Computed values

formula & symmetry & case & method & maximum first-shell bond length around tungsten [angstrom] & out-of-plane strain normal to (100) [%] \\
\hline
W$_{2}$VS$_{3}$Se$_{3}$ & No. 8 & +1.5% (100) biaxial strain & r²SCAN+D3(BJ) & 2.533 & -0.786 \\